Computed values

Calculations on trigonal Te [No. 152] (+2% biaxial strain in the (0001) plane, other dimensions held) with PBE+D3(BJ) yield an energy relative to the unstrained cell of 5.247 meV/atom and a mean in-plane stress, positive in tension of 1.238 GPa.
Calculations on TiSiO4 [No. 22] with hybrid DFT (HSE06) yield a calculated band gap of 5.34 eV.
With DFT (PBEsol), we obtain for Hf2CO [No. 166] a formation energy of -1.83 eV/atom.
Calculations on TaSi [Cmmm] with LAK yield a calculated band gap of 0.00 eV.